Computed values

- Ge3 La5 [P6_3/mcm]: rVV10 magnetic moment per atom 0.00 Bohr magnetons per atom